Computed values

Q: What does r2SCAN meta-GGA give for an iridium interstitial defect (Ir_i) in hexagonal TaN (P-62m) (remark: not checked against measurements; may not be converged with the cell's size)?
A: The solution energy (against bulk Ir) is 7.87 eV.